Formula & Symmetry & Case & Theory & Remark & Result \\
\hline
zincblende aluminium phosphide & - & Sb substitutional on Al & r2SCAN & - & unpaired electrons (charge +2) 0.0; unpaired electrons (charge +1) 1; unpaired electrons (charge 0) 0.0; local moment on the Sb atom (charge +1, in its PAW sphere) 0.11 μB \\
As2Se3 & C2/m & Ru on As's site, on the 4i site with 6 Se neighbours at a mean 2.68 Å & r2SCAN+rVV10 & the spin is unsure & unpaired electrons (charge +1) 2; unpaired electrons (charge 0) 1; unpaired electrons (charge -1) 0.0; unpaired electrons (charge -3) 0.0; local moment on the Ru atom (charge +1, in its PAW sphere) 0.87 μB; local moment on the Ru atom (charge 0, in its PAW sphere) 0.61 μB \\
α-GeTe & R3m & Mn on Ge's site & r2SCAN+rVV10 & - & unpaired electrons (charge 0) 5; local moment on the Mn atom (charge 0, in its PAW sphere) 4.37 μB \\
GeSi3 & P-4m2 & Mo on Si's site, an ordered alloy, on the 1c site with 4 Si neighbours at a mean 2.36 Å & r2SCAN & the spin is unsure & unpaired electrons (charge 0) 2; unpaired electrons (charge -1) 1; local moment on the Mo atom (charge 0, in its PAW sphere) 1.61 μB; local moment on the Mo atom (charge -1, in its PAW sphere) 0.87 μB \\
beta-MoSi2 & P6222 & interstitial Mg & r2SCAN & a lower state may be missing & unpaired electrons (charge +2) 0.0; unpaired electrons (charge +1) 1 \\
aluminum arsenide & - & Zr substitutional on Al & r2SCAN & - & unpaired electrons (charge +1) 0.0; unpaired electrons (charge 0) 1 \\
CuAu-ordered GaAlAs2 & P-4m2 & Ti on Ga's site, an ordered alloy & r2SCAN & the spin is unsure & unpaired electrons (charge +1) 0.0; unpaired electrons (charge 0) 1; unpaired electrons (charge -1) 2; local moment on the Ti atom (charge 0, in its PAW sphere) 0.86 μB; local moment on the Ti atom (charge -1, in its PAW sphere) 1.46 μB \\
indium(III) antimonide & - & N interstitial defect & r2SCAN+rVV10 & the spin is unsure; a lower state may be missing & unpaired electrons (charge +1) 0.0; unpaired electrons (charge 0) 1; local moment on the N atom (charge 0, in its PAW sphere) 0.11 μB \\
2H-tungsten disulphide & - & La substitutional on W & r2SCAN+rVV10 & the spin is unsure & unpaired electrons (charge -2) 1; unpaired electrons (charge -3) 0.0; local moment on the La atom (charge -2, in its PAW sphere) 0.07 μB \\
Ta3N5 & Cmcm & interstitial Mo & r2SCAN & the spin is unsure; a lower state may be missing & unpaired electrons (charge +6) 0.0; unpaired electrons (charge +5) 1; unpaired electrons (charge +4) 2; unpaired electrons (charge +2) 0.0; unpaired electrons (charge 0) 0.0; local moment on the Mo atom (charge +5, in its PAW sphere) 0.79 μB \\
α-Al2O3 & R-3c & Mg on Al's site & r2SCAN & - & unpaired electrons (charge 0) 1; unpaired electrons (charge -1) 0.0 \\
ordered In$_{0.75}$Al$_{0.25}$As & #215 & W substitutional on In, an ordered alloy & r2SCAN+rVV10 & the spin is unsure & unpaired electrons (charge +2) 1; unpaired electrons (charge +1) 2; local moment on the W atom (charge +2, in its PAW sphere) 0.90 μB; local moment on the W atom (charge +1, in its PAW sphere) 1.56 μB \\
YAG (Y3Al5O12) & Ia-3d & interstitial Ta & r2SCAN & the spin is unsure; a lower state may be missing & unpaired electrons (charge +5) 0.0; unpaired electrons (charge +4) 1; unpaired electrons (charge +3) 0.0; unpaired electrons (charge +2) 1; unpaired electrons (charge -1) 0.0; local moment on the Ta atom (charge +4, in its PAW sphere) 0.61 μB \\
aluminum nitride & - & Ni interstitial defect & r2SCAN & a lower state may be missing & unpaired electrons (charge +2) 2; unpaired electrons (charge +1) 1; unpaired electrons (charge 0) 0.0; unpaired electrons (charge -2) 0.0; local moment on the Ni atom (charge +2, in its PAW sphere) 1.37 μB; local moment on the Ni atom (charge +1, in its PAW sphere) 0.78 μB \\
bixbyite In2O3 & Ia-3 & interstitial Ta & r2SCAN & a lower state may be missing; the spin is unsure & unpaired electrons (charge +5) 0.0; unpaired electrons (charge +4) 1 \\
cubic strontium titanium oxide & - & N interstitial defect & r2SCAN & the spin is unsure; a lower state may be missing & unpaired electrons (charge +3) 0.0; unpaired electrons (charge +2) 1; unpaired electrons (charge +1) 0.0; unpaired electrons (charge 0) 1; unpaired electrons (charge -1) 0.0 \\